1. Si at the Σ13(510)[001] symmetric tilt GB in bcc W, interstitial segregant, 3.91 atoms/nm² of boundary: PBEsol + Landauer transport (remark: the same calculation in r2SCAN missed its lab check on pure metals' clean boundaries; may not be converged) specific resistance added to the clean boundary's 0.477 fΩ m², specific resistance 1.23 fΩ m², mean electron reflection probability 54.1 %, Landauer conductance per area 0.4396 ×10¹⁵ S/m²
2. pseudomorphic silicon on Si<sub>0.75</sub>Ge<sub>0.25</sub>(001), Si atom (bonded to 1 H at 1.60 Å and 3 Si at 2.33 to 2.35 Å; bonded to the added H; 7.3 Å into the Si0.75Ge0.25 from the other interface) at interstitial H (charge +1; 8.2 Å into the Si0.75Ge0.25 from the interface) in a stack: HSE06 (remark: one small model of the interface) intrinsic-atomic-orbital (IAO) charge of Si (ground state) 0.22 e
3. heavily doped InGaZnO<sub>4</sub> (R3m) in which 1.4×10²¹ strontium atoms per cm³ replace 11.1% of the zinc atoms, host crystal with unmixed Ga and Zn layers at its undoped r2SCAN lattice constants, regularly spaced neutral dopants, without spin-orbit effects: r2SCAN (remark: not checked against measurements) band velocity relative to the undoped band's (corrected for the array's band folding, conduction band, at the level that one electron per dopant would reach) 1, spectral weight kept by the unfolded band (conduction band, at the level that one electron per dopant would reach) 95 %, share of the band on Sr (conduction band, at the level that one electron per dopant would reach) 0.4 %, share of the band on the replaced atom before doping (conduction band, at the level that one electron per dopant would reach) 0.8 %
4. a-InGaO (In:Ga = 3:1), O atom (of a hydroxyl; neighbours Ga at 2.05 Å (which has 5 O), In at 2.20 Å (6 O), In at 2.47 Å (5 O); H at 1.000 Å; 1.0 Å from the defect) at interstitial H (charge +1; as a hydroxyl; nearest metals Ga at 2.4 Å, In at 2.6 Å, In at 2.7 Å, In at 2.9 Å and In at 3.1 Å), spectrum broadened by 1 eV, photon energies calibrated using the experimental ZnO peak: r2SCAN with half a core hole (remark: such values missed their lab check; a learned potential made the glass) onset of the O K-edge absorption (where the cross-section reaches 0.25 Mb) 533.15 eV, centroid of the O K-edge absorption (over 528 to 548 eV) 539.98 eV, peak energy of the O K-edge absorption (1st of 2 peaks) 535.4 eV, peak energy of the O K-edge absorption (2nd of 2 peaks) 539.8 eV
5. V_O–2H cluster near the SiO<sub>2</sub>/4H-SiC(11-20) heterointerface, 0.6 Å into the a-SiO<sub>2</sub> from interface 1: TASK (remark: one site in one model; the passivant doesn't stay bonded at the defect; the defect moves or rebonds away from this site; the same calculation in HSE06 missed its lab check) transition level above valence band of 4H-SiC (+1/0) 0.89 eV
6. gaseous GeF4(py), name: tetrafluoro(pyridine)germanium: binary-encounter-Bethe (BEB) theory on G0W0 levels//ωB97X-D3(BJ) (remark: not checked against measurements) electron-impact ionization rate coefficient (Maxwellian electrons, kT = 2 eV) 1.6e-16 m³/s, electron-impact ionization rate coefficient (Maxwellian electrons, kT = 3 eV) 1.8e-15 m³/s, electron-impact ionization rate coefficient (Maxwellian electrons, kT = 5 eV) 1.5e-14 m³/s, electron-impact ionization rate coefficient (Maxwellian electrons, kT = 10 eV) 1e-13 m³/s
7. protolytic elimination of HBr from MoBr<sub>4</sub> + HCOOH to form Mo(HCOO)Br<sub>3</sub> in the gas phase: r2SCAN-D4//ωB97X-D3(BJ) (remark: the same calculation in ωB97M-V missed its lab check on activation energies) activation enthalpy at 298 K (from separated reactants, triplet path) 33.0 kJ/mol
8. the reactant complex of the gas-phase abstraction MoO2(acac)2 + OH → MoO2(CH3C(O)CHC(CH2)O)(acac) + H2O, doublet; acac: acetylacetonate: ωB97M-V//ωB97X-D3(BJ) (remark: not checked against measurements) enthalpy at 298 K relative to the separated reactants -35.5 kJ/mol
9. a-InZnO (In:Zn = 1:2), O atom (bonded to 2 In and 2 Zn; 2.94 Å from the defect) at interstitial H (charge +1; as a hydroxyl; nearest metals Zn at 2.4 Å, Zn at 2.5 Å, Zn at 2.5 Å, In at 2.6 Å and Zn at 2.6 Å): LAK on r2SCAN geometries (remark: such values missed their lab check; a learned potential made the glass) quadrupole coupling C_Q of ¹⁷O 1.87 MHz
10. P-4m2 phase of Si<sub>3</sub>Ge with tellurium substituted for 3.12% of its germanium atoms (3.8×10²⁰ dopants per cm³), ordered alloy, neutral dopants in a periodic supercell, undoped r2SCAN lattice parameters, without SOC: TASK on r2SCAN geometries (remark: not checked against measurements; the mass is rough, as the band is strongly mixed) band velocity relative to the undoped band's (corrected for the array's band folding, at the Fermi surface) 0.97
11. BCl<sub>3</sub> on the SrO-terminated, hydroxylated tetragonal SrTiO<sub>3</sub>(001) surface (3.3 nm⁻² OH bridging two Sr atoms, 3.3 nm⁻² lattice OH), undissociated, 0.83 molecules/nm²: r2SCAN+rVV10 (remark: the real surface's reconstruction is left out; the surface is metastable, as it has a lower form; at best metastable, as a reacted form is lower in r2SCAN+rVV10; a bond of the surface opens) shortest bond from adsorbate Cl to surface Sr 2.94 Å, shortest bond from adsorbate B to surface O 1.36 Å, largest change in B-Cl bond length on adsorption 0.215 Å
12. reaction Mo(PhMe)2* → Mo(cyclo[C(CH2)CHCHCHCHCH])(PhMe)* + H* on Mo(110) precovered with 9.1 H per nm², surface cell area 1.75 nm²: harmonic transition-state theory on r2SCAN+rVV10//rev-vdW-DF2 (remark: the same calculation in rev-vdW-DF2 missed its lab check on clean surfaces' barriers; any barrier to entering the layer is left out; may be too fast, as any rise to the separated fragments isn't counted) log10 of the reaction probability per collision from the gas (300 °C, if the layer doesn't block it) 0.0